crystal & symmetry & system & theory & magnetic moment [Bohr magnetons per atom] \\
\hline
Rb2NaFeBr6 & Fm-3m & on the lattice of Cs2NaFeBr6 & mBEEF & 0.50 \\